We ran ωB97M-V//PBE0-D3(BJ) on the gas-phase reaction SMe2 → SMe + Me (remark: not checked against measurements) and found that its bond-breaking enthalpy at 298 K is 307.1 kJ/mol, its ΔG (298 K, 1 bar) is 261 kJ/mol, its ΔG (500 K, 1 bar) is 228 kJ/mol and its ΔG (700 K, 1 bar) is 196 kJ/mol.
We ran r2SCAN+rVV10 on the reaction AlH* + 2 F* → Al vacancy + AlHF2(g) at a top Al atom (originally bonded to 5 F) on a-AlF3 (in-plane supercell area: 1.39 nm2) (remark: not checked against measurements; one site of one small amorphous model) and found that its energy to desorb the etch product is 4.20 eV.
When wurtzite AlN with Mg on 8.33% of the cation sites and Si on 8.33% of the cation sites ((0001) film at +3% biaxial strain, one quasi-random Al40Mg4Si4N48 cell) is calculated with PBEsol (remark: the same calculation in r2SCAN+rVV10 missed its lab check), the thickness-extensional coupling factor squared, k_t² is 18.1 %.
We ran CCSD(T)//ωB97X-D3(BJ) on the gas-phase dissociative ionization e⁻ + MoOCl(OMe) → MoO(OMe)⁺ + Cl + 2 e⁻ (remark: not checked against measurements; some of this molecule's thresholds have a large triples correction) and found that its minimum energy thermochemically required for the reaction at 0 K is 11.99 eV.
When (benzene)(1,3-cyclohexadiene)ruthenium adsorbed on a-Si3N4 with 4.3 NH2/nm² and 4.3 NH/nm² (1.16 nm² periodic slab model) is calculated with transition-state theory on ωB97M-V//r2SCAN+rVV10 (remark: not checked against measurements; one patch of a glass that a learned potential made; the slab has a lower form), the Arrhenius E_des for intact molecular desorption at 250 °C is 0.94 eV, the log10(k_des/s⁻¹) for molecular desorption at 150 °C is 6.7, the log10(k_des/s⁻¹) for molecular desorption at 250 °C is 8.9, the log10(k_des/s⁻¹) for molecular desorption at 350 °C is 10.3 and the log10(k_des/s⁻¹) for molecular desorption at 450 °C is 11.4.
We ran r²SCAN on an O atom (neighbours In at 2.10 Å (which has 6 O), Zn at 2.17 Å (5 O), In at 2.29 Å (5 O), In at 2.35 Å (4 O); 2.88 Å from the defect) at an O vacancy (charge +1; the missing O was bonded to 2 In and 2 Zn; nearest metals In at 2.3 Å, In at 2.3 Å, Zn at 2.7 Å, Zn at 3.1 Å and In at 3.7 Å) in amorphous In-Ga-Zn-O (In:Ga:Zn = 2:1:2) (remark: not checked against measurements; a learned potential made the glass; it may ionize in a larger cell; this form is never the stable one in HSE06) and found that its isotropic component of the ¹⁷O hyperfine tensor is -73.0 MHz, its smallest-magnitude principal component of the oxygen-17 hyperfine interaction is -65.0 MHz, its ¹⁷O hyperfine principal value (intermediate in magnitude) is -66.0 MHz and its ¹⁷O hyperfine tensor eigenvalue of greatest magnitude is -89.0 MHz.
When an O atom (bonded to 4 Zn; 3.43 Å from the defect) at interstitial H (charge -1; as H on metal; nearest metals Zn at 1.6 Å, Zn at 1.7 Å, Zn at 2.7 Å, Zn at 2.8 Å and In at 2.8 Å) in amorphous In-Zn-O with In:Zn = 1:5 is calculated with r²SCAN (remark: such values missed their lab check; a learned potential made the glass; usually not the lowest form at this charge), the nuclear quadrupole coupling constant C_Q of ¹⁷O is 2.08 MHz and the electric-field-gradient (EFG) asymmetry η is 0.73.
We ran transition-state theory on rev-vdW-DF2//r2SCAN+rVV10 on tricarbonyl(trimethylenemethane)ruthenium adsorbed on a full inhibitor layer of aniline (bound by aniline → aniline*; 1.8 per nm²) on bare Pt(111) (1.67 nm² cell, gas at 10 Pa) (remark: not checked against measurements; it binds more strongly between the inhibitors; rates may be too high at low temperature; with estimated vibrations) and found that its log10 of the fractional coverage of physisorbed or chemisorbed intact molecules in equilibrium with the gas at 250 °C, not counting reactions is -9.0.
When the Mo⁺ + CO + 2e⁻ product channel in the electron ionization of gas-phase Mo(CO) is calculated with r2SCAN-D4//ωB97X-D3(BJ) (remark: not checked against measurements), the minimum energy thermochemically required for the reaction at 0 K is 8.12 eV.
We ran r2SCAN+rVV10 on SiH3(NMe2) adsorbed on bare bixbyite Y2O3(111) (molecular adsorption, coverage 0.52 nm⁻²) and found that its adsorbate charge state from Bader charge analysis (net charge, electron gain negative) is 0.04 e and its adsorption-induced vacuum level shift is 0.10 eV.
We ran HSE06 ΔSCF on r2SCAN+rVV10 geometries on an F atom (in ClF2; bonded to Cl; F-Cl 1.77 Å) of reacted ClF3 (split into ClF2HO (with OH from the slab, with no bond to the surface) and F (on Si)) on α-cristobalite SiO2(101) with 4.9 single silanols per nm² (coverage 0.61 per nm²) (remark: its lab check passed, but had no case like this; other products may be lower) and found that its F 1s core ionization energy (relative to the vacuum level of the surface with no adsorbate, calibrated using one experimental peak) is 689.63 eV.
When the gas-phase reaction e + ZrOF2 → ZrF2 + O⁺ + 2e is calculated with B2GP-PLYP-D3(BJ)//ωB97X-D3(BJ) (remark: not checked against measurements; a ground state's spin is unsure), the minimum energy thermochemically required for the reaction at 0 K is 21.24 eV.
When the HCl/RuAl(110) adsorption system with a bare substrate (coverage 1.00 per nm², reacted: split into Cl (on Al and Ru) and H (on Ru), 1 Cl-H bond opened) is calculated with vdW-DF2 (remark: the same calculation in r2SCAN+rVV10 missed its lab check; other products may be lower), the ΔE_ads, reactive, from the gas phase (exothermic < 0) is -1.59 eV.
We ran r²SCAN on the perfect 60° dislocation in ZnSe [F-43m] (Burgers vector 1/2⟨110⟩, line along ⟨110⟩, glide plane (111), lowest core structure found, dipole array with cores 19 Å apart) (remark: not checked against measurements; the cell has little or no gap, so it may not be converged) and found that its smallest bond angle in the zinc-core dislocation structure is 57 degrees and its max. bond angle, Zn dislocation core is 150 degrees.
We ran scalar-relativistic ωB97M-V on the sulfur–argon neutral-atom pair in isolation (classical trajectories on the repulsive branch of the lowest potential curve found, at the stated c.m. energy) (remark: not checked against measurements) and found that its momentum-transfer cross section at 100 eV is 3.36 Å², its momentum-transfer cross section at 300 eV is 1.93 Å², its momentum-transfer cross section at 1000 eV is 0.828 Å² and its momentum-transfer cross section at 3000 eV is 0.355 Å².
When the aqueous conversion of [Ge(OH)5]⁻ (trigonal bipyramidal, singlet) to [GeO(OH)3]⁻ (tetrahedral, singlet) (any H2O consumed or released counted as liquid water) is calculated with r2SCAN-D4/SMD//B3LYP-D4 with no outer waters (remark: not checked against measurements), the standard-state Gibbs free energy change (25 °C) is 15.8 kJ/mol.
When the ligand-exchange equilibrium [MoO3(OH)]⁻ + C2H5NO2 ⇌ [MoO3(C2H4NO2)]⁻ + H2O in water (ligand, in any protonation state: acetohydroxamate) is calculated with LC-ωPBE-D3(BJ)/SMD//B3LYP-D4 with no outer waters (remark: not checked against measurements, and ωB97M-V/SMD's mean absolute error on binding constants is 8.1 log units), the log K value for the reaction at 25 °C is 2.1.
When individual Bi atom on a free-standing 1H-MoSe2 membrane with a defect cut from its upper face by removing one Mo and three Se atoms bonded to it is calculated with RPBE on r2SCAN+rVV10 geometries (remark: the same calculation in r2SCAN+rVV10 missed its lab check), the E_ads at the most favorable site, referenced to the isolated atom, positive for binding is 1.75 eV, the ETS − E_free atom for penetration through the sheet is -0.51 eV, the energy at the most stable site relative to an adatom on the pristine sheet is -1.79 eV and the transition-state energy for passing through the sheet, relative to an adatom on the pristine sheet is -0.55 eV.
We ran PBEsol (partly with r2SCAN force constants) + T-matrix and Boltzmann transport on Ni_i in zincblende BN (neutral charge state) (remark: the same calculation in r2SCAN missed its lab check; rough, as a distortion around the defect is nearly unstable) and found that its lattice thermal conductivity (LTC) with 1 × 10^17 defects/cm^3 at room temperature is 862 W m-1 K-1, its κ_lat(300 K) at a defect concentration of 1×10¹⁸ cm⁻³ is 816 W m-1 K-1, its κL at room temperature with 1 × 10¹⁹ defects/cm³ is 588 W m-1 K-1 and its kph (300 K, defect conc. 1e20 cm⁻³) is 204 W m-1 K-1.
We ran ωB97M-V//ωB97X-D3(BJ) on gaseous GeH(NMe2) (name: (dimethylamido)hydridogermanium) and found that its ΔE_relax (cation, neutral geometry → cation geometry) is -0.37 eV.
When gaseous WH2Cl3 (name: trichlorodihydridotungsten) is calculated with ωB97M-V//ωB97X-D3(BJ) (remark: a structure keeps a stray imaginary mode), the W 5d component of the MO emptied upon vertical ionization is 73 %, the Cl 3p component of the MO emptied upon vertical ionization is 24 % and the r.m.s. radius of the orbital that loses an electron on vertical ionisation is 1.6 angstrom.
We ran B2GP-PLYP-D3(BJ)//ωB97X-D3(BJ) on the gas-phase dissociation C3F6 → C2F3 + CF3 (parent molecule: hexafluoropropene) (remark: not checked against measurements) and found that its bond dissociation energy at 0 K is 4.63 eV.
When a Zn atom (bonded to 4 O at 1.90 to 2.04 Å) in amorphous In-Ga-Zn-O (In:Ga:Zn = 3:1:2) (undefected host, quenched structure no. 7) is calculated with LAK on r2SCAN geometries (remark: such values missed their lab check; a learned potential made the glass), the C_Q(⁶⁷Zn) is 15.1 MHz.
We ran optB88-vdW//rev-vdW-DF2 on CH3NC(CH3)NCH2O* dissociation to CH3NC(CH3)NCHO* + H* at the (111) surface of copper (remark: not checked against measurements) and found that its ΔEr (each adsorbed species calculated separately) is -0.32 eV.